Calculated properties

Y3Ni2In3 in P-62m by r2SCAN -> Re εr at 633 nm wavelength -3.1, imaginary part of the dielectric function at 633 nm 16
B2 HfCo in Pm-3m by r2SCAN -> Re εr at 633 nm wavelength 9.7, imaginary part of the dielectric function at 633 nm 13